Computed values

Zn adatom on free-standing 1H-MoTe₂ monolayer with a Mo monovacancy; rev-vdW-DF2 on r²SCAN+rVV10 geometries (remark: not checked against measurements); trans-sheet penetration energy barrier measured from the deepest adsorption or binding site 1.52 eV
one Sb atom on a perfect InSe monolayer without a substrate; HSE06+rVV10 on r²SCAN+rVV10 geometries (remark: not checked against measurements; assumes that the spin changes freely); trans-sheet penetration energy barrier measured from the deepest adsorption or binding site 1.20 eV
one oxygen atom on suspended defect-free monolayer 1H-WSe₂; HSE06-D3(BJ) on r²SCAN+rVV10 geometries (remark: r2SCAN+rVV10 missed the one such barrier measured; a lower site may be missing; the highest hop lies on one face, not in the crossing; partly strain, at r2SCAN+rVV10's lattice constant); E_pen from the most stable site 2.27 eV
Sr adatom on free-standing 1H-MoSe₂ monolayer with a Mo monovacancy; r²SCAN+rVV10 (remark: not checked against measurements; leaving the opening costs more); trans-sheet penetration energy barrier measured from the deepest adsorption or binding site 1.65 eV